MgSeO3·H2O (space group Pmn21, orthorhombic); r2SCAN+rVV10; formation enthalpy: -1.5 eV atom⁻¹
CuPdF6 (space group P-1, triclinic); DFT (r2SCAN); average volume per atom: 12 A^3/atom
LuF3 (space group P63/m, hexagonal); DFT (r2SCAN); bulk modulus K: 86 GPa
RbMg6Se6Br (space group Imm2); r2SCANh; formation enthalpy: -1.5 eV atom⁻¹
Ag2Mn3O8 (space group C2/m, monoclinic); DFT (PBE); magnetic moment: 0.5 μB per atom
Li3RhO3 (space group P1, triclinic); a learned potential, on a structure that the potential relaxed and DFT didn't; equilibrium volume V0 from ML force field relaxation only (no DFT relaxation): 8.66 A^3/atom; MLIP formation energy (MLIP-relaxed structure, no DFT relaxation): -1.704 eV atom⁻¹; energy relative to competing phases from a machine-learning potential, on a geometry optimized with the potential but not with DFT: 25 meV/atom
Li4Ti4NbVF30 (space group I41/a, tetragonal); r2SCAN+rVV10; formation enthalpy: -3.4 eV atom⁻¹
UTiO4 (space group P2/c, monoclinic); DFT (r2SCAN); formation enthalpy: -3.5 eV atom⁻¹
PrFeRu3Si4 (space group I4/mmm, tetragonal); DFT (r2SCAN); volumetric mass density: 7.70 g/cc; N(EF): 0.353 per eV per atom
Cs2AgV2O7 (space group Imm2, orthorhombic); DFT (r2SCAN); average volume per atom: 25 A^3/atom
FeBe2Al2 (space group I4/mmm, tetragonal); DFT (PBE); formation enthalpy: 0.1 eV atom⁻¹
K2AgInF6 (space group R-3, rhombohedral); DFT (r2SCAN); volumetric mass density: 4.14 g/cc; decomposition energy (negative if stable): 11 meV/atom; cohesion energy: 3.83 eV atom⁻¹
KNi2Se2 (space group I4/mmm, tetragonal); r2SCAN+rVV10; formation enthalpy: -0.6 eV atom⁻¹
NiMn2VO6 (space group P1, triclinic); r2SCAN+rVV10; max. atomic moment: 3.73 μ_B; magnetization: 0.60 T; ferromagnetic stabilization energy relative to the lowest competing magnetic order: -51 meV per magnetic atom
LiCuMnTe2 (space group Fdd2, orthorhombic); DFT (r2SCAN); formation enthalpy: -0.6 eV atom⁻¹
K2GeF6 (space group P-3m1); DFT (r2SCAN); shear modulus μ: 16 GPa; Young modulus: 43 GPa
NaGaH4 (space group C2221, orthorhombic); DFT (r2SCAN); magnetic moment: 0.0 μB per atom
ZnTlAs (space group P63/mmc, hexagonal); r2SCAN+rVV10; volumetric mass density: 7.76 g/cc; decomposition energy (negative if stable): 11 meV/atom; cohesion energy: 2.50 eV atom⁻¹; N(EF): 0.09 per eV per atom
LaGa2Ge2 (space group R-3m), no spin; DFT (r2SCAN); formation enthalpy: -0.5 eV atom⁻¹
ScTc (space group Pmma); DFT (r2SCAN); magnetic moment: 0.0 μB per atom
Li2CoBr2Cl2 (space group Pm, monoclinic); r2SCAN+rVV10; formation enthalpy: -1.5 eV atom⁻¹
CaMn2Si2 (space group I4/mmm, tetragonal); DFT (PBE); volumetric mass density: 4.23 g/cc; decomposition energy (negative if stable): 25 meV/atom; cohesion energy: 4.17 eV atom⁻¹; N(EF): 0.45 per eV per atom
LiTlCr2S4 (space group Imma, orthorhombic); DFT (PBE); magnetic moment: 0.8 μB per atom
RbBa2IO6 (space group Fm-3m, cubic); DFT (r2SCAN); volumetric mass density: 5.67 g/cc; decomposition energy (negative if stable): 76 meV/atom; cohesion energy: 4.15 eV atom⁻¹
cubic CaAuBi; DFT (r2SCAN); Au Bader charge: -1.09 e
CsFeO2 (space group I-42d), transition: Néel; r2SCAN disordered spins, mean field; mean-field Néel temperature T_N from disordered spin configurations: 1785 K
MnFe2O2F4 (space group P42/mnm); r2SCAN+U+rVV10; magnetic moment: 0.0 μB per atom
V2MoO6 (space group P42/mnm); r2SCAN+U; magnetic moment: 0.4 μB per atom
PtIn (space group P6/mmm, hexagonal); DFT (r2SCAN); calculated band gap: 0.0 eV
Lu2Ag2In (space group P4/mbm, tetragonal); DFT (r2SCAN); calculated band gap: 0.0 eV
V5Te4 (space group C2/m, monoclinic), no spin; DFT (r2SCAN); volumetric mass density: 6.78 g/cc; cohesion energy: 4.00 eV atom⁻¹; N(EF): 0.966 per eV per atom
MgPb5 (space group P4/mcc, tetragonal); DFT (r2SCAN); average volume per atom: 30 A^3/atom